Simulation summary

Task: estimate the DD-r²SCANH with spin-orbit coupling result for AuBa2O2Cl (R-3m).
Answer: calculated band gap 4.55 eV

Experiment gives LiB3O5 (Pna21) a band gap of 7.78 eV (298 K, direct).
Q: What does r²SCAN+rVV10 give for LiB3O5 (P21)?
A: The calculated direct gap E_g^dir is 6.11 eV.

Task: estimate the r2SCAN meta-GGA result for Rh5Sr8 (Pm-3m).
Answer: heat of formation -0.10 eV per atom

Q: What does HSE06 hybrid DFT give for LuGaO3 (R-3)?
A: The atomic volume is 11.6 Å³ per atom.

Task: estimate the HSEsol result for ZrAg2Cs2S4 (C222).
Answer: calculated direct gap E_g^dir 3.56 eV, density 4.55 g cm⁻³ and energy relative to competing phases -7 meV/atom

Task: estimate the r²SCAN+U result for VBaCl3 (P21/m).
Answer: density 3.77 g cm⁻³ and energy relative to competing phases 327 meV/atom

Task: estimate the r2SCAN meta-GGA result for AuPtPd (Pmma).
Answer: heat of formation -0.04 eV per atom

Q: What does r²SCAN+rVV10 give for CsCuCrF6 (Imma)?
A: The CBM spin splitting is 0.00 eV.

Task: estimate the r²SCAN+U fit to orders, Monte Carlo result for NiFeO(PO4) (C2/c) (transition: Néel).
Answer: T_N (fit to magnetic configurations) 198 K

Task: estimate the r²SCAN+rVV10 result for ThSr2O4 (I4/mmm).
Answer: density 5.94 g cm⁻³, energy relative to competing phases 293 meV/atom and E_coh 6.37 eV per atom

Task: estimate the r2SCAN meta-GGA result for Ga3Pd2NiSc3 (P-62m).
Answer: G-modulus 36 GPa and elastic modulus (E) 99 GPa

Q: What does HSE06 hybrid DFT give for CoSbSe (Pmn21)?
A: The calculated band gap is 0.26 eV.

Task: estimate the r2SCAN meta-GGA result for LiCa2LuO4 (Fmm2).
Answer: net magnetization 0.00 μB per atom

Task: estimate the r²SCAN+rVV10 result for CdCs4P2 (R-3m).
Answer: atomic volume 44.2 Å³ per atom

In experiments on La3AgSnS7 (P63), the density is 5.158 g/cm³ (hexagonal, calculated from lattice parameters).
Task: estimate the r²SCANh result for La3AgSnS7 (P63).
Answer: calculated direct gap E_g^dir 3.11 eV, calculated E_g^SOC 2.98 eV, density 5.02 g cm⁻³ and energy relative to competing phases -22 meV/atom

Q: What does DFT (PBE) give for Ta4SiC3 (P63/mmc)?
A: The density is 13.06 g cm⁻³, the energy relative to competing phases is 47 meV/atom, the E_coh is 8.14 eV per atom and the Fermi-level density of states is 0.45 per eV per atom.

Task: estimate the r²SCAN+rVV10 result for BiBaRb (Pnma).
Answer: net magnetization 0.00 μB per atom

Task: estimate the r²SCAN+U+rVV10 result for Cs2LiMoCl6 (P-3m1).
Answer: atomic volume 27.1 Å³ per atom

Q: What does r²SCAN+rVV10 give for ordered CsRb2Sb0.5P0.5 (R-3m)?
A: The calculated band gap is 1.41 eV.

Q: What does r2SCAN meta-GGA give for Co3MgO4 (R-3m)?
A: The atomic volume is 9.2 Å³ per atom.

Task: estimate the r²SCAN+rVV10 result for RaThBr6 (Cmme).
Answer: heat of formation -2.12 eV per atom

Task: estimate the r²SCAN+U result for Cr3B2O6 (P2/m).
Answer: largest site-resolved magnetic moment 2.99 μB, μ_0M 0.00 T and magnetic energy difference ΔE = E_other − E_FM (lowest-energy other order) -66 meV per magnetic atom

Task: estimate the r2SCAN meta-GGA result for Ga2NaH7 (R-3).
Answer: calculated direct gap E_g^dir 4.68 eV

Q: What does r2SCAN meta-GGA give for Zn4IrCa5 (P-1)?
A: The heat of formation is -0.30 eV per atom.